amorphous InGaZnO4 (cooled at 270 K/ps), Zn atom (bonded to 3 O; to 4 O without the defect; 3.97 Å from the defect) at interstitial H (charge -1; as a hydroxyl; nearest metals Zn at 2.5 Å, Ga at 2.8 Å, In at 2.9 Å, Zn at 3.0 Å and Ga at 3.1 Å) | HSE06 on r2SCAN geometries (remark: such values missed their lab check; a learned potential made the glass; metals trap two of the electrons, and in HSE06 such forms are almost never as stable as charge +1; includes a lasting rearrangement of the glass) | ⁶⁷Zn quadrupole coupling constant (C_Q) 42.2 MHz